Compound & Symmetry & System & Method & Lowest zone-center optical phonon frequency (negative if imaginary) [cm⁻¹] \\
\hline
PtGe$_{2}$ & Pnnm, No. 58 & under biaxial strain of +2% in the (001) plane & r2SCAN & 80.36 \\